DFT (r2SCAN) run on Pt5Sb2 (Cmcm) finished: volume-normalised absorption cross-section of a small spherical particle in water over 400–700 nm = 14 μm²/μm³, volume-normalised absorption cross-section of a small spherical particle in water over 700–1350 nm = 4.2 μm²/μm³
r2SCAN+U shifted to the HSE06 gap run on K2SrFeO4 (I-4) finished: refractive index in the long-wavelength limit = 1.83, optical permittivity ε_opt = 3.36, real refractive index (589 nm) = 1.91, birefringence in the long-wavelength limit = 0.210, Δn at 589 nm = 0.263, Abbe value = 12
r2SCAN+rVV10 run on InSnTe2 (R-3m) finished: cell volume per atom = 31 Å³ per atom
DFT (r2SCAN) run on ZrPdSb (Pnma) finished: theoretical energy band gap = 0.0 eV
DFT (r2SCAN) run on Ni9Cu2Ga (P4/mmm) finished: interband part of Im ε(ω) at a photon energy of 0.5 eV = 94, interband part of Im ε(ω) at a photon energy of 0.75 eV = 68, interband part of Im ε(ω) at a photon energy of 1 eV = 44, interband part of Im ε(ω) at a photon energy of 1.25 eV = 31, interband part of Im ε(ω) at a photon energy of 1.5 eV = 22, interband part of Im ε(ω) at a photon energy of 2 eV = 18
DFT (r2SCAN) run on LaAg2SnSi (I4mm) finished: CIE 1976 lightness = 76, CIE a* = -1, CIELAB yellow-blue coordinate b* = -1, chroma C* = 1
hybrid DFT (HSE06) run on RbLiGa2Cl8 (R-3) finished: theoretical energy band gap = 6.1 eV
DFT (r2SCAN) run on Cs2NaIrF6 (R-3m) finished: electron DOS effective mass = 15 mₑ, effective conduction band density of states (300 K) = 1.5e+21 cm^-3, CB1–CB2 separation = 0.00 eV, mh* = 37 mₑ, hole DOS effective mass = 36 mₑ, 300 K effective density of valence-band states NV = 5.4e+21 cm^-3